Computed values

Calculations on the reaction Ru(C5H5)* + H2 → RuH(C5H5)* + H* (with that H on an atom that held the fragment) on methylated amorphous SiO2 (a model of SiOCH), with 2.8 Si-CH3 and 1.4 OH per nm², carrying the product of O-H* + RuCp2 → O-Ru(C5H5)* + CpH (1.45 nm² cell) with ωB97M-V//r2SCAN+rVV10 (remark: not checked against measurements; one patch of a glass that a learned potential made; the slab may have a lower form) yield an activation barrier relative to the adsorbed state of 1.00 eV, a transition-state energy referenced to the reactants at infinite separation of 0.54 eV and an E(adsorbed products) − E(separated reactants) of 0.31 eV.